Calculated properties

* reaction WH2Cp2* + H* → WH2(Cp)* + CpH* on W(110): harmonic transition-state theory on RPBE//rev-vdW-DF2 (remark: the barrier may be far too high, as the path may not begin at the reactant's lowest pose; only an estimate, as no saddle converged) log10 of the forward rate constant in s⁻¹ (200 °C, per site at unit coverages) -4.3, log10 of the forward rate constant in s⁻¹ (300 °C, per site at unit coverages) -1.3, log10 of the forward rate constant in s⁻¹ (400 °C, per site at unit coverages) 0.8, log10 of the backward rate constant in s⁻¹ (300 °C, per site at unit coverages) -1.4
* fragmentation of Rh(111)-bound BN(C(CH3)(NCH3))(CH3) into adsorbed atomic boron and adsorbed N,N'-dimethylacetamidinate (Me-amd), Me-amd: N,N'-dimethylacetamidinate: harmonic transition-state theory on r²SCAN+rVV10//rev-vdW-DF2 (remark: the same calculation in rev-vdW-DF2 missed its lab check on barriers; the slab's lower magnetic state isn't used) log10 of the forward rate constant in s⁻¹ (200 °C) -1.5, log10 of the forward rate constant in s⁻¹ (300 °C) 1.0, log10 of the forward rate constant in s⁻¹ (400 °C) 2.7, log10 of the backward rate constant in s⁻¹ (300 °C, per site at unit coverages) 8.2
* monoclinic (P21/c) HfO2 with Gd on 6.25% of the cation sites and compensating vacancies on 1.56% of the O sites, clamped to the polar phase's (001) plane at -3% biaxial strain, in its own lowest orientation, one quasi-random Hf30Gd2O63 cell: HSE06 on r²SCAN+rVV10 geometries (remark: not checked against measurements; 4f levels left out) calculated band gap (counting any defect levels) 5.35 eV
* bare (111) face of copper, tetrakis(dimethylamido)hafnium adsorbed on a full inhibitor layer of hexanethiol (bound by HexSH → C6H13S* + ½ H2; 6.1 per nm²), less one molecule per cell,, 1.48 nm² cell, gas at 10 Pa: transition-state theory on r²SCAN+rVV10 (remark: not checked against measurements; with estimated vibrations) log10 of the equilibrium fractional coverage by the intact molecule, ignoring reactions (250 °C) -10.6